Calculated properties

Q: What does ωB97M-V/SMD//B3LYP-D4 give for the fourth transition state in the aqueous cleavage of the Si-N bond of Si(NH2)3-NHSi(NH2)3 (a cluster model of silicon nitride) by acid hydrolysis with H3O⁺ (3 further explicit waters, etchant at 1 mol/L, associative path; at this point: 2 H transfers)?
A: The Si-N Wiberg bond order (bond to the leaving group) is 0.57, the intrinsic atomic orbital charge on the central Si is 1.75 e and the intrinsic atomic orbital charge on the leaving N is -1.00 e.

Task: estimate the ωB97M-V/SMD//B3LYP-D4 result for TS2 of aqueous Si-N scission by OH⁻ (silicon nitride modeled as the cluster Si(NH$_{2}$)$_{2}$F-NHSiH$_{3}$) (4 further explicit waters, etchant at 1 mol/L, associative path; at this point: H transfer).
Answer: Si-N Wiberg bond order (bond to the leaving group) 0.48, intrinsic atomic orbital charge on the central Si 1.79 e and intrinsic atomic orbital charge on the leaving N -1.04 e